DFT results

## D03 Ta$_3$W, Mg in dilute solid solution
DFT (r2SCAN) results
dissolution energy of magnesium: 1.08 eV
E$_{sol}$(Mg) at the solubility limit: 1.08 eV
relaxation volume of the Mg solute: 0.3 Å3

## Mn$_3$Co$_8$Si$_5$ [Pm$\bar{3}$m, cubic], Mg in dilute solid solution
DFT (r2SCAN) results
dissolution energy of magnesium: -0.02 eV
E$_{sol}$(Mg) at the solubility limit: 0.09 eV
relaxation volume of the Mg solute: 2.3 Å3